formula	symmetry	system	functional	remark	specific surface energy [J/m^2]
Zr2TiN3 (zirconium titanium nitride)	P-3m1	(10-13) facet	DFT-r2SCAN	-	1.89
ordered Sn0.25Ge0.5Si0.25	I-42d	(116) facet	DFT-r2SCAN	may be polar	1.08
Ba-Ru-Sn compound BaRu4Sn6	I-42m	(112) facet	RPBE	-	0.89
β-zinc molybdate	-	(111) facet	r2SCAN+rVV10	-	0.83